Calculated properties

La7In (space group Fm-3m), +4.5% uniaxial strain along [110], other dimensions held; DFT-HSE06; average DOS within approximately ±0.2 eV of the Fermi level 1.204 states/eV per atom; E_strain 10.10 meV per atom; uniaxial stress (tension positive) 1.937 GPa